DFT results

## AuCoO3 (space group Cmcm, orthorhombic)
r2SCAN results
calculated gap between filled and empty bands at the mesh's k-points, which can be wider than the band gap (0 if under 0.1 eV): 0.00 eV